Crystal, Space group, System, Method, Remark, Shortest Nb nearest-neighbor distance [angstrom]
cubic ordered NaTa0.5Nb0.5O3, Fm-3m, pressurized to 12 GPa, DFT (r2SCAN), doubtful, 1.938